Calculated properties

BaPdZn2 (Cmcm), (001) surface, 7.6 Å film by PBEsol => theoretical band-gap energy 0.0 eV
VMo2CrN4 (P3m1), (11-20) surface, 4.2 Å film by PBEsol => theoretical band-gap energy 0.0 eV
Ti2MoSb (P4/mmm, tetragonal), (110) slab, thickness t = 9.6 Å by HISS => theoretical band-gap energy 0.0 eV
RuPb2 (P4/mmm, tetragonal) by r²SCAN+SOC => theoretical band-gap energy 0.0 eV
HfTa4CN3 (Cm, monoclinic) by vdW-DF-cx => theoretical band-gap energy 0.0 eV
RbGeF2Cl (P21/m, monoclinic), (010) slab, thickness t = 9.0 Å by HSE06 => theoretical band-gap energy 4.7 eV
InP (P42/mnm, tetragonal) by HISS => theoretical band-gap energy 1.9 eV; vs lab value: InP (F-43m): band gap 1.35 eV (300 K)
Y3CoTe (P21/m), (010) surface, 11.6 Å film by HSE06 => theoretical band-gap energy 0.0 eV